Simulation summary

With DFT-LDA, we obtain for HfFeIrZn (F-43m) a lowest zone-center optical phonon frequency (negative if imaginary) of 162.8 cm^-1.
With r2SCAN+rVV10, we obtain for TiV2Co6Sn3 (Immm) (pressure: 4 GPa) a calculated electronic band gap of 0.00 eV.